First-principles data

formula & symmetry & functional & result \\
\hline
monoclinic As2 Ba1 Bi1 & C2/m, monoclinic & r2SCAN & calculated density 6.57 g cm⁻³; ΔE vs. competing phases 33 meV per atom; cohesive energy 3.21 eV per atom; electronic DOS g(E$_{F}$) 0.10 per eV per atom \\
Sc2Pd5Bi3 & P3m1 & r2SCAN+rVV10 & calculated density 10.09 g cm⁻³; ΔE vs. competing phases 69 meV per atom; cohesive energy 4.46 eV per atom; electronic DOS g(E$_{F}$) 0.29 per eV per atom \\
monoclinic Cu1 Ge4 Ni3 & Pm, monoclinic & r2SCAN+rVV10 & calculated density 8.07 g cm⁻³; ΔE vs. competing phases 48 meV per atom; cohesive energy 4.55 eV per atom; electronic DOS g(E$_{F}$) 0.36 per eV per atom \\
monoclinic Au1 Nb1 Se4 & C2/m, monoclinic & r2SCAN+rVV10 & calculated density 7.13 g cm⁻³; ΔE vs. competing phases 32 meV per atom; cohesive energy 4.10 eV per atom; electronic DOS g(E$_{F}$) 0.06 per eV per atom \\
triclinic As1 Co1 Cu1 O5 & P-1, triclinic & r2SCAN+U+rVV10 & calculated density 5.47 g cm⁻³; ΔE vs. competing phases 41 meV per atom; electronic DOS g(E$_{F}$) 0.23 per eV per atom \\
tetragonal Ga1 Rh1 Sb3 Y1 & P4/nmm, tetragonal & r2SCAN+rVV10 & calculated density 7.29 g cm⁻³; ΔE vs. competing phases 217 meV per atom; cohesive energy 4.16 eV per atom; electronic DOS g(E$_{F}$) 0.38 per eV per atom \\
monoclinic La1 N5 Sr3 W1 & P2$_{1}$/m, monoclinic & r2SCAN & calculated density 6.11 g cm⁻³; ΔE vs. competing phases 29 meV per atom; cohesive energy 5.35 eV per atom \\
tetragonal Hf3 Rh1 Ta1 & I4mm, tetragonal & PBEsol & calculated density 14.57 g cm⁻³; ΔE vs. competing phases 74 meV per atom; electronic DOS g(E$_{F}$) 1.40 per eV per atom \\